Calculated properties

Formula, System, Functional, Remark, Saddle-point distance R(Ga···O) of the bond formed in the reaction [angstrom], "H-O distance at the transition state (a bond that the reaction forms, shorter of two) [Å]", "H-O distance at the transition state (a bond that the reaction forms, longer of two) [Å]", "Transition-state O-H bond length, shorter of the two bonds broken [angstrom]", Interatomic O-H distance at the TS for the longer of two bonds that break [angstrom], TS bond length of the scissile Ga-O bond [angstrom]
amorphous InGaZnO4 with 6.9 OH per nm², "reaction OH* + MeOH → OMe* + H2O (surface group's replacement), 1.16 nm² cell", r2SCAN+rVV10, one patch of a glass that a learned potential made, 1.92, 1.08, 1.61, 1.04, 1.41, 1.92